First-principles data

Y6Al2BC (Fm-3m) by r2SCAN => bulk modulus 70 GPa
triclinic NaBi3S5 (sodium bismuth sulfide) (P-1, triclinic) by HSEsol => energy of formation -0.55 eV/atom
MgV2B6 (R-3m), (10-12) surface by r2SCAN => work function 4.54 eV
monoclinic Cu2In2Mo9Se11 (copper indium molybdenum selenide) (C2/c, monoclinic), temperature: 300 by Boltzmann equation in r2SCAN => mean width of the phonons, as a share of their frequency, in r2SCAN at 300 K 4.6 %, share of the lattice thermal conductivity that is tunnelling between modes in r2SCAN at 300 K 51 %